{"compound": "AuInAl", "space_group": "F-43m, No. 216", "method": "DFT (PBE)", "crystal density [g/cc]": 8.696, "average nearest-neighbor distance [angstrom]": 2.759, "lattice constant a [angstrom]": 6.372, "average of the 4 shortest interatomic distances from the In site [angstrom]": 2.759}